Computed values

1. the reaction Ru(Me-amd)2(CO)2* → Ru(Me-amd)2(CO)* + CO* on Ru(10-15) precovered with 5.9 O per nm², 1.69 nm² cell, Me-amd: N,N'-dimethylacetamidinate: rev-vdW-DF2 (remark: this method missed its lab check on clean surfaces' barriers; the layer rearranges into a higher form than its reference, and a lower one may exist; the search may have missed a lower arrangement of the layer; only an estimate, as no saddle converged; it binds differently on the clean surface) energy of the transition state less that on the clean surface, both relative to the gas 1.96 eV